Computed values

We ran rVV10 on C<sub>4</sub>H<sub>8</sub>N<sub>2</sub>O<sub>2</sub>Se (#2) (-1.5% uniaxial strain along [010]) (remark: doubtful) and found that its hole mass (harmonic mean over directions) is 3.175 m_e.
We ran rSCAN on Sr<sub>3</sub>GeO<sub>5</sub> (#215) (remark: doubtful) and found that its hole mass (harmonic mean over directions) is 1.549 m_e.
We ran TASK on PbCu<sub>2</sub>SiTe<sub>4</sub> (#23) and found that its hole mass (harmonic mean over directions) is 0.649 m_e.
We ran SCAN on Cd3BeSe4 (R3m) and found that its hole mass (harmonic mean over directions) is 0.286 m_e.
When CH<sub>3</sub>N<sub>3</sub>O<sub>2</sub>S (#2) is calculated with TM (remark: doubtful), the hole mass (harmonic mean over directions) is 4.572 m_e.
When 1T-PtS2 (P-3m1) is calculated with HSE06+D3 (remark: doubtful), the hole mass (harmonic mean over directions) is 1.197 m_e.
We ran PBEsol+D3 on ordered Cd<sub>0.75</sub>Zn<sub>0.25</sub>S (#215) and found that its hole mass (harmonic mean over directions) is 0.289 m_e.
When AtBr<sub>2</sub>Cl (#36) is calculated with DFT (LDA) (remark: doubtful: it relaxed to a cell whose proportions differ from the given one's by over 8%), the hole mass (harmonic mean over directions) is 1.169 m_e.